Computed values

YGa₄AlAs₆ [No. 156] | MACE-MPA-0 (machine-learned potential) (remark: without LO-TO splitting) | maximum zone-center phonon frequency (no LO-TO splitting) 315 cm-1